Computed values

1. In1 Ni1 Pt1 Ru1 (F-43m, No. 216): PBEsol net magnetic moment μ 0.37 μ_B/atom
2. Hg6 S3 Se1 Te2 (Cm, No. 8): Stillinger-Weber (force field) (remark: without LO-TO splitting) ω<sub>max</sub>(Γ) 335 cm⁻¹